Simulation summary

* rhombohedral Nd2Fe15Al2 (space group R-3m): r2SCAN meta-GGA plasma energy ħω_p 2.96 eV, rms Fermi velocity ⟨v_F²⟩^(1/2) 2.42 ×10⁵ m/s, product of resistivity and mean free path 18.6 ×10⁻¹⁶ Ω m², lowest Drude plasma frequency 2.77 eV, highest plasma frequency ωp in any direction 3.31 eV, resistivity × MFP along the best axis 17.9 ×10⁻¹⁶ Ω m²